According to DFT-PBEsol, AuAg8In2Sb (Amm2) (+1.6% biaxial strain in the (001) plane, other dimensions held) has a DOS near E_F (about ±0.4 eV) of 0.299 states/eV per atom, a total energy per atom referenced to zero strain of 6.469 meV per atom and a mean in-plane stress (negative in compression) of 3.341 GPa.
According to DFT-PBE, δ-MoN (P63mc) (+0.75% biaxial strain in the (0001) plane) has a DOS near E_F (about ±0.4 eV) of 0.399 states/eV per atom, a total energy per atom referenced to zero strain of 1.875 meV per atom and a mean in-plane stress (negative in compression) of 4.358 GPa.
At the vdW-DF-cx level, C14 TaCr2 (under 5 GPa) shows a DOS near E_F (about ±0.4 eV) of 0.924 states/eV per atom.
At the DFT-PBEsol level, Fe3Au3O8 (R32) (biaxial ε_∥ = -2%, (0001) plane) shows a DOS near E_F (about ±0.4 eV) of 0.585 states/eV per atom, a spin polarization near the Fermi level of -56.85 % and a maximum site-projected spin moment of 2.405 μB.
According to revTPSS, ZnNi2O4 (Fd-3m) has a DOS near E_F (about ±0.4 eV) of 0.469 states/eV per atom, a spin polarization near the Fermi level of 97.78 % and a maximum site-projected spin moment of 0.832 μB.
According to DFT-PBEsol, Au10CdSn (C2) (biaxial ε_∥ = -0.75%, (001) plane) has a DOS near E_F (about ±0.4 eV) of 0.305 states/eV per atom, a total energy per atom referenced to zero strain of 1.016 meV per atom and a mean in-plane stress (negative in compression) of -1.040 GPa.
At the SCAN level, BaSr2Nb3O9 (P4/mmm) (+1.6% biaxial strain in the (110) plane) shows a DOS near E_F (about ±0.4 eV) of 0.249 states/eV per atom.
At the DFT-PBE level, Hf5CuSn3 (P6_3/mcm) (biaxial ε_∥ = -1%, (0001) plane) shows a DOS near E_F (about ±0.4 eV) of 0.692 states/eV per atom.
At the DFT (LDA) level, MnTe2 (Pa-3) shows a DOS near E_F (about ±0.4 eV) of 0.916 states/eV per atom, a spin polarization near the Fermi level of -81.92 % and a maximum site-projected spin moment of 1.102 μB. In experiments on it, the ordered moment is 5 μB (pyrite, for Mn).
According to DFT (r2SCAN), Pt8Ge3Si5 (Pm) (-1% uniaxial strain along [100]) has a DOS near E_F (about ±0.4 eV) of 0.260 states/eV per atom, a total energy per atom referenced to zero strain of 0.883 meV per atom and a tension-positive uniaxial stress of -1.935 GPa.
According to DFT-PBE, RhCo2 (P-6m2) has a DOS near E_F (about ±0.4 eV) of 1.127 states/eV per atom, a spin polarization near the Fermi level of -30.17 % and a maximum site-projected spin moment of 1.931 μB.
According to WC, Hf3Nb4C3N4 (Cm) (+1% uniaxial strain along [010]) has a DOS near E_F (about ±0.4 eV) of 0.334 states/eV per atom.
At the DFT-PBE level, TiVW2N2 (C222_1) shows a DOS near E_F (about ±0.4 eV) of 0.467 states/eV per atom.
According to rev-vdW-DF2, NaCu3Ru2S6 (C2/m) has a DOS near E_F (about ±0.4 eV) of 0.559 states/eV per atom.
According to r2SCAN+D3(BJ)-ATM, Ca3Cu2O4Cl2 (I4/mmm) (+2.4% [001] uniaxial strain) has a DOS near E_F (about ±0.4 eV) of 0.136 states/eV per atom.
According to DFT-PBE, Ba2CuCrF8 (Fmmm) (biaxial ε_∥ = +0.75%, (100) plane) (remark: doubtful) has a DOS near E_F (about ±0.4 eV) of 0.388 states/eV per atom and a spin polarization near the Fermi level of 43.25 %.